Computed values

MS1 run on tetragonal Pd₄Ni [I4/mmm], (101) surface, slab thickness = 8.1 Å finished: D(E) averaged from about 0.2 eV below to about 0.2 eV above EF = 0.839 states/eV per atom, spin polarization ratio near the Fermi energy = -55.65 %, maximum local spin moment = 1.312 Bohr magnetons
HSE06 run on tetragonal Y₄Rh₃Au [P4/mmm], V_{Au}⁰ defect, pure-element reservoirs, 32-atom supercell (remark: doubtful: it includes the strain energy of another functional's geometry) finished: defect formation energy = 1.90 eV